Computed values

amorphous In-Ga oxide (In:Ga = 2:1), In atom (bonded to 6 O at 2.08 to 2.38 Å), defect-free, quenched sample 7 by r2SCAN with semicore states (remark: such values missed their lab check, which had only other elements; a learned potential made the glass) => ¹¹⁵In quadrupolar coupling constant C_Q 287 MHz
θ-aluminium oxide, (Ga_Al–V_Al) defect complex, charge -2, spin 1/2, on the Al site with 4 O at a mean 1.77 Å and the Al site with 4 O at a mean 1.77 Å, about C1 symmetry, nucleus: Al with 6 O at 1.85 to 2.02 Å, 1.9 Å from the atom with the most spin by DD-PBE0 on HSE06 geometries (remark: the isotropic part lacks core polarization) => ²⁷Al Fermi contact coupling A_iso -24.0 MHz, ²⁷Al dipolar hyperfine coupling b (A∥ = a_iso + 2b) 1.17 MHz
AlN(10-10), with one F on each top Al and one H on each top N, Cl atom (in BCl2; bonded to B; one of 2 alike) of reacted BCl3 (split into BCl2F (with F from the slab, with no bond to the surface) and Cl (on Al)), at a coverage of 1.08/nm² by r2SCAN+rVV10 (remark: other products may be lower) => length of the Cl–B bond 1.73 angstrom, vertical distance above the highest heavy atom of the adsorbate-free surface 3.0 angstrom
α-cristobalite SiO2(101) surface with 4.9 single silanol groups per nm², surface O atom (bonded to Si, and to Sb of the adsorbate; 0.3 Å below the adsorbate-free surface's top heavy atom) beside the adsorbed product of the step O-H* + Sb(OEt)3 → O-Sb(OEt)2* + EtOH, at a coverage of 0.61/nm² by r2SCAN ΔSCF on r2SCAN+rVV10 geometries (remark: its lab check passed, but had no case like this; the product may have lower forms; less sure, as electrons probably drifted into a level that the hole pulls down) => binding energy Eb of the oxygen 1s level with respect to the vacuum level of the surface without adsorbates (calibrated to one measured line) 537.01 eV, O 1s chemical shift referenced to the substrate's own O 1s line -0.96 eV, final-state term of ΔEB(O 1s) relative to the substrate peak -0.63 eV
A-lanthanum(III) oxide, C_La, total spin moment of 1 μB in the 0 charge state and 0 μB in the -1 charge state, with a metastable structure in the 0 charge state by DD-r2SCAN (remark: it has rearranged away from the named sites; one charge is never the lowest (negative U); other motions may carry the capture; one vibration describes it poorly; such barriers missed their lab check, and real ones can be far lower) => ΔEb for e⁻ capture (Marcus), initial charge state 0 0.10 eV
H/Ge(100)-(2×1) with H-Ge-Ge-H dimers, etch step Br2(g) → Br (on a further H) + Br (on the site's own Ge and its neighbour Ge), with the surface's Ge-Ge (the named bond) and Ge-H parted, which frees HBr (the first reaction of Br2 near the Ge-Ge dimer bond of (*Ge)2(*GeH)GeBr), cell area 1.28 nm² by RPBE//r2SCAN+rVV10 (remark: r2SCAN+rVV10 missed its lab check on barriers; another bond may react more easily) => E_act (adsorbed reactants → TS) 0.51 eV, transition state energy ETS referenced to the free reactants 0.48 eV, reverse barrier height 1.10 eV
the reaction Ru(Me-amd)2(CO)2* + O* → Ru(CH3NC(CH3)NCH2)(Me-amd)(CO)2* + OH* on Ru(0001) precovered with 5.0 O per nm², 1.59 nm² cell, Me-amd: N,N'-dimethylacetamidinate by harmonic transition-state theory on r2SCAN+rVV10//rev-vdW-DF2 (remark: the same calculation in rev-vdW-DF2 missed its lab check on clean surfaces' barriers; may be too fast, as any rise to the separated fragments isn't counted) => log10 of the forward rate coefficient in s⁻¹ per surface site at 200 °C, for unit coverages of the reactants -2.4, log10 of the forward rate coefficient in s⁻¹ per surface site at 300 °C, for unit coverages of the reactants 0.2, log10 of the forward rate coefficient in s⁻¹ per surface site at 400 °C, for unit coverages of the reactants 2.0
decomposition of SiCl4* to SiCl3* + Cl* over silicon-terminated Mo3Si(110) with preadsorbed oxygen (8.9 atoms/nm²), supercell area of 1.35 nm² by rev-vdW-DF2 (remark: this method missed its lab check on clean surfaces' barriers; the layer has a lower arrangement that the search missed; the layer rearranges into a higher form than its reference, and a lower one may exist) => reaction barrier measured from the adsorbed reactant 1.25 eV, ETS − E(gas-phase reactant) 0.79 eV
amorphous HfO2 with 6.7 OH per nm², band of the Hf-O stretch of OH bonded to Hf (mixed with the bend of OH bonded to Hf; 2 modes per cell) at the reacting site before the step O-H* + MoO2Cl2 → O-MoO2Cl* + HCl, 1.2 nm² cell by r2SCAN+rVV10 (remark: one small patch, and a learned potential made the glass) => mean internuclear distance r of the bonds taking part in the stretch 2.010 angstrom, bond-parallel Cartesian force constant k∥ between the two bonded atoms 14.5 eV/Å², relative weight of the specified vibration in the band 62 %
Sb_Ta defect at a depth of 0.9 Å in N-terminated ε-TaN(10-11), Sb moves off-site on relaxation by rev-vdW-DF2 (remark: metastable, as a structure with a displaced host atom lies lower) => height h of Sb above the top atoms of the bare surface 0.70 angstrom, Sb off-centering distance 1.85 angstrom, nearest Sb–N separation 2.13 angstrom, nearest Sb–Ta separation 2.94 angstrom, Bader charge of the antimony atom 0.59 e, largest atomic displacement in the host lattice 0.27 angstrom
monoclinic zirconium oxide (space group P21/c, monoclinic), (Y_Zr–V_O) defect complex, charge 0, spin 1/2, on the O site with 3 Zr at a mean 2.09 Å, about C1 symmetry, nucleus: O with 4 Zr at 2.09 to 2.27 Å, 4.99 Å from the atom with the most spin by r2SCAN on HSE06 geometries (remark: in a test radical the isotropic part was over 25% off the all-electron value) => isotropic part of the ¹⁷O hyperfine tensor -7.12 MHz, uniaxial hyperfine constant b of the oxygen-17 nucleus (A∥ = a + 2b) -1.49 MHz
Ir (fcc) sigma-3 (112)[1-10] symmetric tilt grain boundary containing Mo, on the most open Ir site of the GB, 1 solute/0.72 nm² by r2SCAN (remark: this method missed its lab check) => impurity segregation energy with respect to the substitutional position in bulk Ir (negative = attractive) 0.32 eV
zincblende zinc(II) sulfide (space group F-43m, cubic), Au_Zn, net magnetization 2 μB (q = +1), 1 μB (q = 0) by r2SCAN (remark: such energies were too low in their lab check) => vertical emission energy for recombination of a conduction band electron with the defect in charge state +1 2.48 eV, E_abs for hole photoemission to the valence band from q = +1 (vertical) 0.23 eV
C-type yttrium(III) oxide, (Ge_Y–Zr_Y) defect complex, charge +1, spin 1/2, on the Y site with 6 O at a mean 2.28 Å and the Y site with 6 O at a mean 2.28 Å, about C1 symmetry, nucleus: Ge with 3 O at 1.84 to 1.90 Å, part of the defect and with the most spin by r2SCAN on HSE06 geometries (remark: this charge is never the stable one; the isotropic part lacks core polarization) => isotropic hyperfine coupling A_iso of the ⁷³Ge nucleus -825 MHz, ⁷³Ge axial hyperfine parameter b (defined by A∥ = a + 2b) -15.7 MHz
amorphous oxide of Ga and Zn in the atomic ratio 1:2, Zn atom (bonded to 4 O; 3.60 Å from the defect) at interstitial H (charge +1; as a hydroxyl; nearest metals Ga at 2.2 Å, Ga at 2.4 Å, Zn at 2.5 Å, Zn at 2.7 Å and Zn at 2.9 Å) by r2SCAN (remark: not checked against measurements; a learned potential made the glass; without the cell's charged background, about 0.2 eV higher per unit of positive charge; with the core hole its sign may differ) => initial-state chemical shift of the Zn 1s binding energy from its mean in the defect-free film 0.21 eV, ΔEB(Zn 1s, initial state) with respect to the same site in the defect-free cell 0.15 eV
gaseous InCl3(OMe2), name: trichloro(dimethyl ether)indium by binary-encounter-Bethe (BEB) theory on G0W0 levels//ωB97X-D3(BJ) (remark: not checked against measurements) => total ionisation cross section σ_ion for 100 eV electrons 21.0 Å², total ionisation cross section σ_ion for 200 eV electrons 16.8 Å², total ionisation cross section σ_ion for 500 eV electrons 10.0 Å², total ionisation cross section σ_ion for 1000 eV electrons 6.12 Å²
SiCl4* → SiCl3* + Cl* on the Ni-terminated δ-Ni2Si(100) surface (b < a < c setting) with 7.6 O/nm² preadsorbed, supercell area of 1.05 nm² by harmonic transition-state theory on optB88-vdW//rev-vdW-DF2 (remark: the same calculation in rev-vdW-DF2 missed its lab check on clean surfaces' barriers; the surface itself rearranges; the layer rearranges into a lower form than its reference; the layer has a lower arrangement that the search missed; counts from the reactant's rearranged layer; may include a further rebuilding of the surface) => log10 k_fwd (s⁻¹) at 200 °C 4.6, log10 k_fwd (s⁻¹) at 300 °C 5.9, log10 k_fwd (s⁻¹) at 400 °C 6.9
near-surface diffusion of atomic Si into the Nb(110) slab, 1.6 silicon atoms per square nanometre, from its most stable site on the surface to its most stable site 2.15 to 4.3 Å down by BEEF-vdW + harmonic transition-state theory on rescaled rev-vdW-DF2 geometries and vibrations (remark: not checked against measurements; a lower route may have been missed; the saddle leads to a state with a displaced host atom) => lg(k/s⁻¹) at 200 °C -24.3, lg(k/s⁻¹) at 300 °C -17.9, lg(k/s⁻¹) at 400 °C -13.4
conversion of the ring species cyclo[CH(SiH2)CHCHCHCH]* to cyclo[CH(SiH)CHCHCHCH]* with release of H* onto Si/Ti-terminated Ti5Si3(0001) by optB88-vdW//rev-vdW-DF2 (remark: the same calculation in rev-vdW-DF2 missed its lab check; the program warned about an electronic state; the barrier may be too low, as DFT didn't follow the whole path) => reaction barrier measured from the adsorbed reactant 0.69 eV
aqueous conversion of [Mn(NO3)2(H2O)4] (pentagonal bipyramidal, sextet, ligand bound by 3 O) to [Mn(NO3)2(H2O)3] (pentagonal bipyramidal, sextet, ligand bound by 4 O), balanced by liquid water; ligand, in any protonation state: nitrate by r2SCAN-D4/SMD//B3LYP-D4 with no outer waters (remark: not checked against measurements) => standard Gibbs energy change (ΔG°, 25 °C) -2.6 kJ mol⁻¹
first reaction intermediate formed when H3PO4 breaks the Sc-O bond of Sc(OH)F(H2O)-OSc(OH)2(H2O) (a model cluster for Sc2O3) in water, 3 further explicit waters, etchant at 1 mol/L, a path on which the metal first binds the new group; at this point: with the bond whole and a new group other than water on the metal by ωB97M-V/SMD//B3LYP-D4 => Wiberg index of the scissile Sc–O bond to the leaving group 0.46
clean Al(111), reaction CoCp2 → Co(C5H5)* + C5H5* (dissociative adsorption), 1.10 nm² supercell by rev-vdW-DF2//r2SCAN+rVV10 (remark: r2SCAN+rVV10 missed its lab check on barriers; a higher saddle may lie on the way; the saddle covers only a later part of the step; the saddle covers only part of the step) => activation energy of the reverse reaction 1.84 eV
amorphous In-Ga oxide (In:Ga = 1:1), O atom (bonded to 3 In and 1 Ga; 3.61 Å from the defect) at an O vacancy holding one H (charge +1; as H on metal; the missing O was bonded to 2 In and 2 Ga; nearest metals Ga at 1.6 Å, In at 2.2 Å, In at 2.3 Å, Ga at 2.6 Å and Ga at 3.6 Å) by HSE06 on r2SCAN geometries (remark: such values missed their lab check; a learned potential made the glass) => ¹⁷O quadrupolar coupling constant C_Q -4.12 MHz
MgZnO2(Pmc21):Al_Mg 6.25%, 1.3×10²¹ cm⁻³, periodically doped ordered alloy, neutral impurities, r2SCAN cell parameters from before doping, excluding SOC by TASK on r2SCAN geometries (remark: not checked against measurements) => number of conduction electrons per impurity atom 1
amorphous Ga-Zn oxide (Ga:Zn = 1:5), O atom (bonded to 1 Ga and 3 Zn; 2.88 Å from the defect) at interstitial H (charge -1; as H on metal; nearest metals Zn at 1.8 Å, Zn at 1.8 Å, Zn at 2.6 Å, Zn at 2.8 Å and Zn at 2.8 Å) by r2SCAN (remark: not checked against measurements; a learned potential made the glass; usually not the lowest form at this charge; without the cell's charged background, about 0.2 eV higher per unit of positive charge; with the core hole its sign may differ) => initial-state chemical shift of the O 1s binding energy from its mean in the defect-free film 0.01 eV, ΔEB(O 1s, initial state) with respect to the same site in the defect-free cell -0.24 eV
gaseous CF3CF2CHF2, name: 1,1,1,2,2,3,3-heptafluoropropane by G0W0@ωB97X-D3(BJ)//ωB97X-D3(BJ) => ionisation energy of occupied level 1, counted from the highest, degenerate levels grouped 13.4 eV, ionisation energy of occupied level 2, counted from the highest, degenerate levels grouped 15.0 eV, ionisation energy of occupied level 3, counted from the highest, degenerate levels grouped 16.0 eV, ionisation energy of occupied level 4, counted from the highest, degenerate levels grouped 16.2 eV, ionisation energy of occupied level 5, counted from the highest, degenerate levels grouped 16.6 eV, ionisation energy of occupied level 6, counted from the highest, degenerate levels grouped 17.2 eV
clean (110) face of GeO2 in the tetragonal rutile structure, etch step *GeF + HF(g) → *GeF-F + H (on 1 O) (HF splitting its H-F bond; once the site has reacted with 1 HF), cell area 1.07 nm² by RPBE//r2SCAN+rVV10 (remark: not checked against measurements; a higher saddle may lie on the way; other bonds change too; sensitive to the slab's thickness) => E_act (adsorbed reactants → TS) 0.78 eV, transition state energy ETS referenced to the free reactants 0.54 eV, reverse barrier height 0.31 eV
ordered Mg0.125Zn0.875Se (space group F-43m, cubic), Re_Mg, ordered alloy phase, chemical potential of rhenium set to 0 eV and of magnesium to 0 eV, measured from their elemental values by r2SCAN with HSE06 band edges (remark: the defect may not keep this charge in a larger cell; an unsure finite-size correction; not checked against measurements) => formation energy at the VBM for charge state +4 3.89 eV
zincblende gallium(III) arsenide (space group F-43m, cubic), (O_As–S_As) defect complex, charge +1, spin 1/2, about Cs symmetry, nucleus: As with 4 Ga at 2.45 to 2.46 Å, 6.23 Å from the atom with the most spin, mean of 2 alike by PBEsol on HSE06 geometries (remark: this charge is never the stable one) => net spin within the atom's Voronoi cell 0.019 electrons
BN (space group F-43m), C on N's site, net spin 1 μB at charge 0 and 0 μB at charge -1 by r2SCAN (remark: such energies were too low in their lab check) => vertical emission energy for recombination of a conduction band electron with the defect in charge state 0 3.76 eV, E_abs for hole photoemission to the valence band from q = 0 (vertical) 1.24 eV
clean W(100), one impact of a neutral 8 eV He atom, perpendicular impact on a slab at 0 K, lateral offsets of 1.29 and 1.64 Å from two uppermost W atoms, depth positive below the highest host atom and negative above by r2SCAN molecular dynamics (remark: one trajectory, not a mean) => projectile–nearest-atom separation at 26.4 fs 1.79 angstrom, projectile–nearest-atom separation at 31 fs 1.81 angstrom, projectile–nearest-atom separation at 35.5 fs 1.46 angstrom, projectile–nearest-atom separation at 39.9 fs 1.78 angstrom, projectile–nearest-atom separation at 43.6 fs 2.32 angstrom, projectile–nearest-atom separation at 50.6 fs 3.51 angstrom
F/Si(100)-(2×1) (1 ML, one F per dimer atom), surface Si atom (bonded to F and 2 Si, and to F of the adsorbate; 1.5 Å below the adsorbate-free surface's top heavy atom; one of 2 alike) beside reacted SF6 (split into F4S (with no bond to the surface) and 2 × F (on Si)), at a coverage of 0.85/nm² by HSE06 ΔSCF on r2SCAN+rVV10 geometries (remark: its lab check passed, but had no case like this; other products may be lower) => binding energy Eb of the silicon 2p3/2 level with respect to the vacuum level of the surface without adsorbates (calibrated to one measured line) 107.93 eV, Si 2p3/2 chemical shift referenced to the substrate's own Si 2p3/2 line 2.21 eV